Simulation summary

r2SCAN-D4//ωB97X-D3(BJ) predicts that dissociative electron attachment to gas-phase RhF₂ yielding F⁻ and RhF (remark: not checked against measurements; an electronic state is unsure) has a thermodynamic threshold (T = 0 K) of 1.33 eV.